Simulation summary

NiAuZn6 [P4/mmm]
functional: DFT-r2SCAN
stiffness coefficient c<sub>11</sub>: 154 GPa
stiffness coefficient c<sub>12</sub>: 116 GPa
stiffness coefficient c<sub>13</sub>: 109 GPa
stiffness coefficient c<sub>33</sub>: 149 GPa
stiffness coefficient c<sub>44</sub>: 55.3 GPa
stiffness coefficient c<sub>66</sub>: 65.9 GPa

intermetallic CaMg<sub>15</sub> [P-6m2]
functional: DFT-r2SCAN
stiffness coefficient c<sub>11</sub>: 61.5 GPa
stiffness coefficient c<sub>12</sub>: 32.3 GPa
stiffness coefficient c<sub>13</sub>: 17.0 GPa
stiffness coefficient c<sub>33</sub>: 76.9 GPa
stiffness coefficient c<sub>44</sub>: 18.8 GPa

Na<sub>7</sub>In<sub>3</sub>Se<sub>8</sub> (sodium indium selenide) [P-1]
functional: r2SCAN+rVV10
stiffness coefficient c<sub>45</sub>: -2.2 GPa
stiffness coefficient c<sub>46</sub>: -3.2 GPa
stiffness coefficient c<sub>56</sub>: -2.7 GPa

Se4 Si1 Sr2 [P2<sub>1</sub>/m]
functional: r2SCAN+rVV10
stiffness coefficient c<sub>11</sub>: 66.2 GPa
stiffness coefficient c<sub>12</sub>: 20.1 GPa
stiffness coefficient c<sub>13</sub>: 27.3 GPa
stiffness coefficient c<sub>22</sub>: 60.7 GPa
stiffness coefficient c<sub>23</sub>: 18.0 GPa
stiffness coefficient c<sub>33</sub>: 68.7 GPa

MnSeO<sub>3</sub> (manganese selenite) [P2<sub>1</sub>/c]
functional: r2SCAN+U
stiffness coefficient c<sub>11</sub>: 85.5 GPa
stiffness coefficient c<sub>12</sub>: 20.2 GPa
stiffness coefficient c<sub>13</sub>: 36.5 GPa
stiffness coefficient c<sub>22</sub>: 33.3 GPa
stiffness coefficient c<sub>23</sub>: 29.5 GPa
stiffness coefficient c<sub>33</sub>: 103 GPa

ScSnF<sub>7</sub> (scandium tin fluoride) [P2<sub>1</sub>]
functional: DFT-r2SCAN
stiffness coefficient c<sub>44</sub>: 39.3 GPa
stiffness coefficient c<sub>55</sub>: 22.3 GPa
stiffness coefficient c<sub>66</sub>: 91.5 GPa
stiffness coefficient c<sub>15</sub>: 0.6 GPa
stiffness coefficient c<sub>25</sub>: -4.2 GPa
stiffness coefficient c<sub>35</sub>: -10.1 GPa

intermetallic AgAu<sub>4</sub>Sn [C2/m]
functional: DFT-r2SCAN
stiffness coefficient c<sub>46</sub>: -5.7 GPa

intermetallic Mg<sub>2</sub>RuZn<sub>6</sub> [C2/m]
functional: DFT-r2SCAN
remark: elastically unstable
stiffness coefficient c<sub>46</sub>: -10.2 GPa

intermetallic TiNiGa [P-62m]
functional: DFT-r2SCAN
stiffness coefficient c<sub>11</sub>: 259 GPa
stiffness coefficient c<sub>12</sub>: 83.5 GPa
stiffness coefficient c<sub>13</sub>: 160 GPa
stiffness coefficient c<sub>33</sub>: 146 GPa
stiffness coefficient c<sub>44</sub>: 107 GPa

CaY<sub>2</sub>Si<sub>2</sub> (calcium yttrium silicide) [P4/mbm]
functional: DFT-r2SCAN
stiffness coefficient c<sub>11</sub>: 129 GPa
stiffness coefficient c<sub>12</sub>: 50.7 GPa
stiffness coefficient c<sub>13</sub>: 36.9 GPa
stiffness coefficient c<sub>33</sub>: 121 GPa
stiffness coefficient c<sub>44</sub>: 59.5 GPa
stiffness coefficient c<sub>66</sub>: 58.7 GPa

Y<sub>3</sub>ScSe<sub>4</sub> (yttrium scandium selenide) [Cmmm]
functional: DFT-r2SCAN
stiffness coefficient c<sub>11</sub>: 134 GPa
stiffness coefficient c<sub>12</sub>: 24.4 GPa
stiffness coefficient c<sub>13</sub>: 95.4 GPa
stiffness coefficient c<sub>22</sub>: 207 GPa
stiffness coefficient c<sub>23</sub>: 24.5 GPa
stiffness coefficient c<sub>33</sub>: 134 GPa

B1 Cs3 P2 [C2/c]
functional: r2SCAN+rVV10
stiffness coefficient c<sub>46</sub>: 1.3 GPa